Simulation summary

According to HSE06, the Ca(Ga)-Ge(Ga) associate in β-gallia (C2/m, no. 12) (charge +1, spin 1/2, on the Ga site with 4 O at a mean 1.84 Å and the Ga site with 6 O at a mean 2.00 Å, about C1 symmetry, nucleus: Ca with 6 O at 2.18 to 2.31 Å, part of the defect, 2.31 Å from the atom with the most spin) (remark: the isotropic part lacks core polarization) has an isotropic hyperfine coupling constant a_iso of ⁴³Ca of 2.27 MHz and an anisotropic ⁴³Ca hyperfine constant b (A∥ = a + 2b) of -0.37 MHz.